crystal & case & method & remark & most stable defect charge state with the Fermi energy at the valence-band maximum of GaN [e] & lowest-energy charge state with the Fermi level at the GaN CBM [e] \\
\hline
an N vacancy with added 2 H near the interface of Al2O3 on GaN(0001) & 1.5 Å into the GaN from interface 1, the Ga face, (0001), of GaN against Al2O3 & HSE & one site in one model; shallow levels aren't counted; the passivant doesn't stay bonded at the defect; the defect moves or rebonds away from this site; includes a wider rearrangement of the stack; its depth differs with its charge & 5 & -1 \\
O interstitial defect near the Al$_2$SiO$_5$–GaN(0001) interface & 4.6 Å on the Al$_2$SiO$_5$ side of interface 2 (N-face GaN(000$\bar{1}$)/a-Al$_2$SiO$_5$), bonded to 2 Al + 1 O at charge 0 and to 2 Al at charge -2 & HSE & one site in one model; shallow levels aren't counted; includes a wider rearrangement of the stack; the defect moves or rebonds away from this site; its depth differs with its charge & 0.00 & -2 \\
nitrogen vacancy near the Si$_3$N$_4$/GaN(1$\bar{1}$00) interface & d = 5.2 Å from interface 2 into a-Si$_3$N$_4$, local coordination 3 × Si & HISS & one site in one model; shallow levels aren't counted; its rebonding leaves an atom further out short of a bond & 3 & 0.00 \\
an O vacancy near the interface of HfO2 on GaN(0001) & 0.8 Å into the amorphous HfO2 from interface 1, the Ga face, (0001), of GaN against HfO2, at a site bonded to 1 Ga + 2 Hf & HISS & one site in one model; shallow levels aren't counted; includes a wider rearrangement of the stack; a lower structure may be missing & 2 & 0.00 \\
nitrogen dangling bond with three Ga neighbours plus an added F atom, near the interface of SiO$_2$ grown on the polar faces of GaN & 1.1 Å deep in GaN, interface 2, N-face (000$\bar{1}$) GaN/SiO$_2$ & HSE & one site in one model; shallow levels aren't counted; a lower structure may be missing; the passivant doesn't stay bonded at the defect; the defect moves or rebonds away from this site & 0.00 & -2 \\